Calculated properties

Compound & Space group & System & Theory & Remark & Result \\
\hline
β-Si3N4(0001) with 6.0 NH2 and 6.0 NH per nm² & - & surface N atom (bonded to 2 H and 2 Si; donating 2 H bonds to N; 1.4 Å below the adsorbate-free surface's top heavy atom) beside the adsorbed product of the step N-H* + MoF6 → N-MoF5* + HF, coverage 0.67 per nm² & r2SCAN on r2SCAN+rVV10 geometries & the product may have lower forms & atoms-in-molecules (AIM) charge on N in the ground state -1.84 e; Bader charge of N with the core hole (hole charge included) -1.54 e \\
α-cristobalite SiO2(101) with 4.9 single silanols per nm² & - & N atom (in C9H17N2O3Zr; bonded to 2 C and Zr; accepting an H bond from O; one of 2 alike) of the adsorbed product of the step O-Zr(C5H5)(NMe2)2* + O3 → O-Zr(C5H5)(NMe2)(NMeCH2-OOOH)* (earlier: ZrCp(NMe2)3 binds at O-H and loses NMe2 as HNMe2), coverage 0.61 per nm² & r2SCAN on r2SCAN+rVV10 geometries & the product may have lower forms & atoms-in-molecules (AIM) charge on N in the ground state -1.30 e; Bader charge of N with the core hole (hole charge included) -1.21 e; increase in the adsorbate's Bader electron population with the core hole (an overestimate of the charge transfer) 0.16; initial-state ΔBE(N 1s) range across like atoms (max − min) 0.11 eV \\
clean Ru(0001) & - & N atom (bonded to 2 C, and to Ru of the surface) of intact adsorbed imidazole, coverage 0.99 × 10¹⁴ cm⁻² & r2SCAN on r2SCAN+rVV10 geometries & - & atoms-in-molecules (AIM) charge on N in the ground state -1.13 e; Bader charge of N with the core hole (hole charge included) -1.15 e; increase in the adsorbate's Bader electron population with the core hole (an overestimate of the charge transfer) 0.84 \\
sinoite (N2OSi2) & - & complex formed by H at an interstitial site and substitutional B on the Si site (H_i–B_Si), charge 0, atom: N with 1 B at 1.49 Å and 2 Si at 1.74 to 1.75 Å, 1.5 Å from the defect & r2SCAN meta-GGA & - & QTAIM atomic charge of N in the ground state -2.27 e; Bader charge difference Δq of N (defective minus pristine crystal) 0.04 e \\
wurtzite AlN & P63mc & interstitial H next to interstitial N, charge -2 & r2SCAN meta-GGA & - & QTAIM charge of a single N atom 4.0 Å away from the defect centre -2.39 e \\